Computed values

Compound; Symmetry; Method; Result
hexagonal Cs4Zr5O12; P63/mmc; r2SCAN+rVV10; "shear modulus 40 GPa; Young's modulus 102 GPa"
rhombohedral K12BaY13SbS25; R3; HSE06; calculated band gap with spin-orbit coupling 1.84 eV
monoclinic ZnNb5S12(001); P2/c; r2SCAN+rVV10; ionization potential 6.23 eV
rhombohedral Na3Ca3NbO7; R3; HSE06; magnetic moment 0.00 μB/atom